DFT results

Crystal & System & Theory & Remark & Log10 of the uptake rate on H-terminated Si over that on SiO2 (150 °C) & Log10 of the uptake rate on H-terminated Si over that on SiO2 (250 °C) & Log10 of the uptake rate on H-terminated Si over that on SiO2 (350 °C) \\
\hline
Si(100)-(2×1):H with one H per dimer atom versus amorphous SiO$_2$ with 4.1 OH nm⁻² & initial uptake of tetrakis(dimethylamido)molybdenum with no inhibitor, precursor at 10 Pa & transition-state theory on rev-vdW-DF2//r²SCAN+rVV10 (no better than guessing on published processes) & this method missed its lab check on sticking probabilities; first steps on ideal surfaces, not a film's selectivity; one patch of a glass that a learned potential made; the slab has a lower form; this approach missed its lab check on selectivity; uptake on H-terminated Si may be too high; uptake on SiO2 may be too high & -6.1 & -5.9 & -5.7 \\